Calculated properties

| Compound | Symmetry | Method | Remark | Magnetic moment [μB/atom] |
|---|---|---|---|---|
| Ca2Au2Bi | P4/mbm | r²SCAN+rVV10 | - | 0.00 |
| orthorhombic Y$_2$SbSe | Pmmn, #59 | r²SCAN+rVV10 | - | 0.00 |
| K2ZnTiO4 | Pca21 | HSE06 hybrid DFT | - | 0.00 |
| SrNi2Cd | Pmma | r2SCAN meta-GGA | the magnetic order is undecided | 0.07 |
| tetragonal Hf$_2$ZrP | P4$_2$/n, #86 | r2SCAN meta-GGA | - | 0.00 |
| tetragonal Ba$_3$In$_2$O$_5$Cl$_2$ | I4/mmm, #139 | r²SCAN+rVV10 | - | 0.00 |
| monoclinic Ti$_{11}$O$_{14}$ | C2/m, #12 | r2SCAN meta-GGA | the magnetic order is undecided | 0.00 |
| orthorhombic La$_{11}$Ni$_4$Ag$_9$ | Cmmm, #65 | r²SCAN+rVV10 | - | 0.00 |